Calculated properties

Ta3BiAg4O12 (R-3, No. 148) by GGA-PBE => density 8.92 g/cm³, energy above competing phases 112 meV/atom, cohesive energy 5.31 eV/atom, states at Fermi level 0.12 per eV per atom
MoCsO2F3 (Imma, No. 74) by GGA-PBE => calculated least direct gap 3.44 eV
Zr3Te4I4 (P3m1, No. 156) by r2SCAN+D4 => magnetic moment 0.00 μB/atom
VUF6 (R-3, No. 148) by r2SCAN+U => volume 15.9 Å³/atom
AuBaSeF (Cmme, No. 67) by HSE => formation energy -2.16 eV/atom
Cr4K3F12 (P2/c, No. 13) by r2SCAN+U+rVV10 => largest atomic moment 3.09 μB, magnetisation 0.65 T, lead of parallel spins over the best other order 11 meV per magnetic atom
gallium antimonate (I41md, No. 109) by r2SCANh => volume 10.6 Å³/atom
GdHg2F8 (I-42m) by r²SCAN => magnetic moment 0.55 μB/atom
Sr2MnWO6 (P21/c) by GGA-PBE => density 6.45 g/cm³, energy above competing phases 24 meV/atom, cohesive energy 5.88 eV/atom [experimental value: Sr2MnWO6 (cubic, (NH4)3FeF6 type, Fm-3m): density 6.59 g/cm³ (calculated from lattice constant)]
hexagonal yttrium orthoaluminate (P63/mmc, No. 194) by HSE => calculated least direct gap 5.70 eV
CoCsS2 (C2/c, No. 15) by r²SCAN => magnetic moment 0.14 μB/atom
TaKCs2S4 (I-42m, No. 121) by GGA-PBE => density 3.53 g/cm³, energy above competing phases 53 meV/atom, cohesive energy 4.10 eV/atom
CaMgAl (Cmcm) by r²SCAN => density 2.08 g/cm³, energy above competing phases 34 meV/atom, cohesive energy 2.68 eV/atom, states at Fermi level 0.53 per eV per atom
dicalcium aluminate (Ima2, No. 46) by HSE => calculated band gap 5.31 eV
AlYCl6 (Cc, No. 9) by r2SCAN+rVV10 => volume 33.5 Å³/atom
FeMn2Ni2F10 (P42/mnm, No. 136) by r2SCAN+U => formation energy -2.61 eV/atom
DyS (Fm-3m) by r2SCAN+rVV10 (remark: 4f moments left out) => magnetic moment 0.00 μB/atom
sulfur dibromide (P21, No. 4) by r2SCAN+D4 => volume 30.6 Å³/atom
copper cobaltite (I41/amd, No. 141) by r²SCAN => calculated band gap 0.20 eV [experimental value: CuCo2O4 (spinel, Fd-3m): optical gap 1.38 eV (powder, direct transition, 32 nm crystallites, diffuse reflectance)]
SrLuCuTe3 (Cmcm) by r2SCAN+rVV10 => bulk modulus 45 GPa
HgTl2O2 (P-3m1, No. 164) by r2SCAN+rVV10 => formation energy -0.60 eV/atom
CsPbAs (C2/m) by r2SCAN+rVV10 => calculated band gap 0.13 eV
HfCs2S3 (Cmcm, No. 63) by r²SCAN => volume 33.7 Å³/atom
AgRbBr3 (P21/c, No. 14) by r²SCAN => volume 32.3 Å³/atom
Au3K3Sb2 (R-3m, No. 166) by HSE => calculated least direct gap 1.56 eV, density 6.28 g/cm³, energy above competing phases -78 meV/atom
CdSrPF (P4/nmm, No. 129) by r²SCAN => magnetic moment 0.00 μB/atom
WFe3N4 (Pm-3m, No. 221) by r²SCAN => volume 9.5 Å³/atom
Ba2TlO3F (P4/nmm, No. 129) by r²SCAN => electronic permittivity by r2SCAN 4.21
TiRb2TeS2 (C2/m, No. 12) by HSEsol => volume 32.1 Å³/atom
Be2Y2O5 (C2/c, No. 15) by diffusion Monte Carlo on cohesion (with LDA's fixed nodes) => cohesive energy by diffusion Monte Carlo 6.71 eV per atom
Cr4B9 (R3m, No. 160) by GGA-PBE => density 5.05 g/cm³, energy above competing phases 21 meV/atom, cohesive energy 5.97 eV/atom, states at Fermi level 0.33 per eV per atom
Be3Sc2O9B2 (P3, No. 143) by r²SCAN => shear modulus 73 GPa, Young's modulus 190 GPa